Calculated properties

DFT (LDA) run on akimotoite (magnesium metasilicate) finished: CBM effective mass = 0.41 m_e
DFT-PBEsol run on BiO6Sn2Ta (space group Pmm2, #25) finished: CBM effective mass = 0.63 m_e
DFT-PBE run on monoclinic ZrO2 (space group P21/c), -1.5% biaxial strain in the (001) plane finished: CBM effective mass = 1.76 m_e
DFT-PBEsol run on Al5BN6 (space group P3m1) finished: CBM effective mass = 0.35 m_e